AlSiP3 (Pnma, orthorhombic), (001) facet, 9.1 Å thick | GGA-PBEsol | E_surf: 0.8 J m-2
Ni7Cu2 (P-31m, trigonal), (11-20) facet, 6.4 Å thick | r2SCAN meta-GGA | E_surf: 2.3 J m-2
Pt5Ag (P4/mmm, tetragonal), (110) facet, 3.9 Å thick | MS-PBEl (remark: doubtful: it includes the strain energy of another functional's geometry) | E_surf: 2.0 J m-2
HfZrSn (P4/nmm), (001) surface, 7.9 Å film | MACE-MPA-0 (machine-learned potential) | E_surf: 1.0 J m-2
Ni4AgAl5 (P4/mmm), (101) surface, 11.3 Å film | r2SCAN+rVV10 | E_surf: 2.4 J m-2
CoNi3Cu3 (R3m, rhombohedral), (11-20) facet, 3.7 Å thick | SevenNet-0 (machine-learned potential) | E_surf: 1.9 J m-2
HfAuAg (P4/mmm, tetragonal), (110) facet, 7.5 Å thick | HSE06 hybrid DFT (remark: doubtful: it includes the strain energy of another functional's geometry) | E_surf: 1.3 J m-2
BaGa3 (P63/mmc, hexagonal), (10-11) facet, 14.5 Å thick | r2SCAN meta-GGA | E_surf: 0.6 J m-2